Calculated properties

tetragonal NbNOF$_6$ (111) [P4$_2$cm] by r²SCAN+rVV10 (remark: may be polar) → specific surface energy 0.26 J m-2
hexagonal ordered Hf$_{0.5}$Ti$_{0.5}$N (10-10) [P6$_3$/mmc] by DFT (r2SCAN) → specific surface energy 2.17 J m-2
triclinic ordered TlAgHg$_{0.5}$Zn$_{1.5}$As$_2$Se$_6$ (111) [P1] by DFT (r2SCAN) → specific surface energy 0.25 J m-2
rhombohedral Zr$_7$NbMo (0001) [R3] by DFT (r2SCAN) → specific surface energy 1.80 J m-2
Tb4Hf3O12 [P-1], (112) surface by DFT (r2SCAN) → specific surface energy 0.98 J m-2
SrAu4Zn [P-6m2], (11-22) surface by DFT (r2SCAN) → specific surface energy 0.81 J m-2
monoclinic Fe$_2$CoNi$_3$Pt$_3$ (110) [C2] by DFT (r2SCAN) → specific surface energy 2.15 J m-2
cubic Lu$_2$Y$_2$C$_3$ (100) [I2$_1$3] by DFT (r2SCAN) (remark: may be polar) → specific surface energy 1.72 J m-2
Zn8CrSn3O2N10 [Pc], (120) surface, no spin by DFT (r2SCAN) (remark: may be polar) → specific surface energy 1.22 J m-2
ω-Zr (10-12) by r²SCAN+D4 → specific surface energy 2.02 J m-2; vs experimental value: Zr (α (hcp), P63/mmc): mean surface energy = 1.9 J/m²
rhombohedral BiInSe$_2$ (0001) [R-3m] by DFT (r2SCAN) → specific surface energy 0.17 J m-2
rhombohedral AlSi$_2$As (01-15) [R3m] by DFT (r2SCAN) (remark: may be polar) → specific surface energy 1.23 J m-2
tetragonal Mo$_5$GeB$_2$ (213) [I4/mcm] by DFT (r2SCAN) → specific surface energy 2.66 J m-2
tetragonal La$_2$Mg (110) [I4/mmm] by DFT (r2SCAN) → specific surface energy 0.80 J m-2
PtC [Fm-3m], (110) surface by DFT (r2SCAN) (remark: perhaps lowered by a distortion) → specific surface energy 0.40 J m-2
monoclinic Cs$_3$AsTe$_3$ (111) [C2/c] by r²SCAN+rVV10 → specific surface energy 0.25 J m-2
tetragonal CuBe$_2$AlTe$_4$ (102) [I-4] by r²SCAN+rVV10 → specific surface energy 0.56 J m-2
tetragonal Cs$_2$CdSn (103) [P4$_2$/m] by r²SCAN+rVV10 → specific surface energy 0.36 J m-2
hexagonal TiSe (11-20) [P-6m2] by r²SCAN+D4 → specific surface energy 1.45 J m-2
orthorhombic Ba$_2$ZrF$_8$ (111) [Pnma] by r²SCAN+rVV10 → specific surface energy 0.64 J m-2
rhombohedral ZrNb$_6$ (10-11) [R-3] by DFT (r2SCAN) → specific surface energy 2.20 J m-2
TlSn2Br5 [I4/mcm], (310) surface by r²SCAN+rVV10 → specific surface energy 0.26 J m-2
orthorhombic CuBe$_3$BS$_5$ (011) [C222$_1$] by DFT (r2SCAN) → specific surface energy 0.58 J m-2
tetragonal SrPd$_2$Al$_2$ (102) [P4/nmm] by DFT (r2SCAN) → specific surface energy 1.07 J m-2
monoclinic Cd$_3$SiAs$_3$ (10-1) [P2/c] by r²SCAN+rVV10 → specific surface energy 0.59 J m-2
cubic Cu$_4$Zn$_3$Sn (110) [Im-3m] by DFT (r2SCAN) → specific surface energy 0.78 J m-2
In4AsP3 [P-43m], (100) surface by r²SCAN+rVV10 → specific surface energy 1.00 J m-2
orthorhombic V$_2$Ni$_2$Ga$_2$Ge$_7$ (010) [Imm2], no spin by DFT (r2SCAN) (remark: may be polar) → specific surface energy 1.00 J m-2
hexagonal Nb$_2$W$_2$AlC$_3$ (10-10) [P6$_3$/mmc] by DFT (r2SCAN) → specific surface energy 1.79 J m-2
orthorhombic Cs$_2$Te (210) [Pnma] by r²SCAN+rVV10 → specific surface energy 0.26 J m-2
hexagonal ScZrTi (20-21) [P-6m2] by r²SCAN+rVV10 → specific surface energy 1.78 J m-2
ZrNb7 [P4/mmm], (210) surface by DFT (r2SCAN) → specific surface energy 2.18 J m-2